Simulation summary

MoZrSi4C6 [Pmm2] | r²SCAN | cell length a: 3.159 Å | b lattice parameter: 3.183 Å | unit cell dimension c: 13.95 Å | ρ_calc: 4.401 g/cm3 | ⟨dNN⟩: 1.931 Å
CoRuVSi3 [R3m], external pressure of 6 GPa | r²SCAN | cell length a: 3.787 Å | unit cell dimension c: 19.64 Å | ρ_calc: 6.027 g/cm3 | ⟨dNN⟩: 2.301 Å | shortest Si–neighbor distance in the first coordination shell: 2.226 Å | longest center-to-vertex distance in the Si coordination polyhedron: 2.715 Å
HfZnCu2S4 [I-42m], (001) in-plane biaxial strain of -0.8% | r²SCAN | cell length a: 5.407 Å | unit cell dimension c: 10.74 Å | ρ_calc: 5.282 g/cm3 | ⟨dNN⟩: 2.319 Å | shortest S–neighbor distance in the first coordination shell: 2.302 Å | longest center-to-vertex distance in the S coordination polyhedron: 2.406 Å
Zn2MgO3 [I4/mmm], external pressure of 4.5 GPa | r²SCAN | cell length a: 2.985 Å | unit cell dimension c: 12.65 Å | ρ_calc: 5.984 g/cm3 | ⟨dNN⟩: 2.099 Å | shortest O–neighbor distance in the first coordination shell: 2.088 Å | longest center-to-vertex distance in the O coordination polyhedron: 2.124 Å